{"compound": "[La(C6H5O2)(H2O)8]²⁺ dissolved in water", "system": "tricapped trigonal prismatic, singlet, ligand bound by 1 phenolic O, protonated at phenolic O; ligand, in any protonation state: catecholate", "method": "B3LYP-D4/C-PCM with no outer waters", "La–O(phenolic) bond length [Å]": 2.422, "shortest bond distance between lanthanum and an aqua ligand [Å]": 2.649, "maximum La–O distance to coordinated water [Å]": 2.879}